DFT results

According to r2SCAN meta-GGA, Mn2Co4AlGe (space group R-3m) has a net magnetization of 1.1 Bohr magnetons per atom.
At the GGA-PBEsol level, BaScRhO6 (space group No. 149) shows a net magnetization of 0.2 Bohr magnetons per atom.